Computed values

Q: What does r2SCAN+SOC give for an Ag dopant on a Ru site (next to 8 Al, 2 Co, 1 Ni and 3 Ru) in Ru$_3$CoNi$_2$Al$_6$ (Amm2, no. 38) (1 out of 6)?
A: The substitution energy E$_{sub}$ is 1.60 eV.

Q: What does r2SCAN+SOC give for NaPoSe$_2$ (101) (I4$_1$/amd, no. 141) (film thickness 10.7 Å) (remark: doubtful: it includes the strain energy of another functional's geometry)?
A: The surface energy per unit area is 0.26 J/m^2.

Q: What does LDA give for Zr$_2$CoNi (010) (P2$_1$/m, no. 11) (film thickness 8.0 Å)?
A: The electronic density of states near the Fermi level (within about 0.2 eV) is 0.879 states/eV per atom.

Task: estimate the r2SCAN+SOC result for a C dopant on a N site in Zr$_5$Ge$_3$N (P6$_3$/mcm, no. 193) (1 out of 4) (remark: doubtful: it includes the strain energy of another functional's geometry).
Answer: substitution energy E$_{sub}$ 1.88 eV

Q: What does r2SCAN give for the (001) surface of FeNi2 (Cmcm) (5.2 Å film)?
A: The surface energy per unit area is 2.54 J/m^2.

Task: estimate the HSE06 result for CaP$_4$ (010) (P2$_1$/c, no. 14) (film thickness 10.3 Å).
Answer: surface energy per unit area 0.84 J/m^2

Task: estimate the rVV10 result for Zn substituting for Cu in CuAu-ordered CuAlSe2 (P-4m2) (1 in 8) (remark: doubtful).
Answer: substitution energy E$_{sub}$ 0.96 eV

Task: estimate the MS-PBEl result for Nb3WS8 (Cm).
Answer: electronic density of states near the Fermi level (within about 0.4 eV) 0.532 states/eV per atom

Q: What does PBEsol give for Li$_3$AlGa$_2$O$_6$ (Cm, no. 8)?
A: The enthalpy of formation is -2.09 eV/atom.

Task: estimate the MACE-MPA-0 (machine-learned potential) result for TaMn$_2$Co$_3$ (010) (Cmmm, no. 65) (film thickness 18.5 Å).
Answer: surface energy per unit area 2.08 J/m^2

Q: What does LDA give for the (100) surface of Ta4W3Mo4 (C2/m) (14.3 Å film) (remark: doubtful: it includes the strain energy of another functional's geometry)?
A: The surface energy per unit area is 3.72 J/m^2.

Task: estimate the HSE12s result for GdAgCu$_4$ (F$\bar{4}$3m, no. 216).
Answer: electronic density of states near the Fermi level (within about 0.4 eV) 0.366 states/eV per atom, spin polarisation of the electronic states near the Fermi level -16.15 % and largest atomic spin magnetic moment 7.164 μB

Q: What does r2SCAN give for Ta$_2$Fe$_3$Co (10$\bar{1}$0) (P6$_3$/mmc, no. 194) (film thickness 12.2 Å)?
A: The work function φ is 4.41 eV.

Q: What does PBEsol give for Sc$_2$ZrO (11$\bar{2}$0) (P6$_3$/mmc, no. 194) (film thickness 4.7 Å)?
A: The electronic density of states near the Fermi level (within about 0.2 eV) is 1.324 states/eV per atom.

Task: estimate the HSE06 result for a K dopant on a La site (3-fold site) in La$_7$Pt$_2$Te$_2$ (Imm2, no. 44) (1 out of 21).
Answer: substitution energy E$_{sub}$ 1.32 eV

Q: What does r2SCAN give for Nb$_4$Mn$_5$Al (110) (P4/mmm, no. 123) (film thickness 4.3 Å)?
A: The net magnetic moment μ is 0.91 μ_B/atom.

Task: estimate the r2SCAN result for P substituting for In in TlSe-type InGaTe2 (I4/mcm) (1 in 8).
Answer: length of lattice vector a 8.464 angstrom and unit cell dimension c 6.764 angstrom

Q: What does r2SCAN give for Li$_5$CuO$_4$ (100) (P$\bar{1}$, no. 2) (film thickness 13.2 Å)?
A: The surface energy per unit area is 0.66 J/m^2.

Task: estimate the r2SCAN result for CrMnRuAs (F$\bar{4}$3m, no. 216).
Answer: enthalpy of formation 0.00 eV/atom

Task: estimate the PBEsol result for In$_3$GaBNP$_4$ (Cm, no. 8).
Answer: mean nearest-neighbour distance of Ga 2.145 angstrom and mean nearest-neighbour distance of In 2.406 angstrom

Task: estimate the r2SCAN result for a Sb dopant on a Te site in CsRbTeSe (P3m1, no. 156) (1 out of 9).
Answer: total spin moment m$_s$ of the cell 1 μB and largest atomic spin magnetic moment 0.284 μB

Q: What does MACE-MPA-0 (machine-learned potential) give for Ti$_6$MoCu (I4/mmm, no. 139)?
A: The lowest optical phonon frequency at Γ (imaginary shown as negative) is 121.4 1/cm.

Q: What does r2SCAN give for Ag$_3$AuAl$_4$O$_8$ (Imm2, no. 44)?
A: The mean Au–neighbor distance (2 nearest neighbors) is 2.086 angstrom.

Q: What does r2SCAN+D3(BJ)+SOC give for SrCu$_3$Ge$_2$ (100) (C2/m, no. 12) (film thickness 14.2 Å)?
A: The electronic density of states near the Fermi level (within about 0.2 eV) is 0.293 states/eV per atom.